Computed values

We ran PBEsol ΔSCF on r²SCAN+rVV10 geometries on a surface O atom (bonded to Si, and to Al of the adsorbate; level with the adsorbate-free surface's top heavy atom; one of 2 alike) beside the adsorbed product of the step O-H* + O-AlMe2* → (O)2AlMe* + CH4 (earlier: AlMe3 monomer binds at O-H and loses Me as CH4) on amorphous SiO2 bearing 4.1 OH groups per square nanometer (coverage 0.69 × 10¹⁴ cm⁻²) (remark: its lab check passed, but had no case like this; one small patch, and a learned potential made the glass; the surface is metastable, as it has a lower form; the product may have lower forms) and found that its BE(O 1s) relative to E_vac of the surface prior to adsorption (single-line experimental calibration) is 537.73 eV and its oxygen 1s core-electron binding energy shift (ΔCEBE) from the same level in the substrate is -0.43 eV.